First-principles data

r²SCAN+rVV10 predicts that the removal of one surface atom as SiF4(g) on partially F-substituted Si(111):H (one H per top Si atom, 5.2 H nm⁻² exchanged for F) (1.15 nm² surface cell) (remark: not checked against measurements; an upper bound) has a removal energy (at the easiest site found, with any ligands taken from the surface) of 4.99 eV.